Computed values

| formula | space group | method | remark | electronic density of states near the Fermi level (within about 0.2 eV) [states/eV per atom] |
|---|---|---|---|---|
| NiCu | Cmmm | WC | doubtful | 0.866 |